Calculations on NiFeVO4 (space group Cm) with r2SCAN+U yield a calculated band gap of 0.49 eV. With PBE, we obtain for Rb2IrF6 (space group P-3m1) a calculated band gap of 0.00 eV. With r²SCAN, we obtain for Ta2ReCoP2 (space group Pmc2_1) a calculated band gap of 0.00 eV. With HSE06, we obtain for β-Fe2O(PO4) a calculated band gap of 0.00 eV.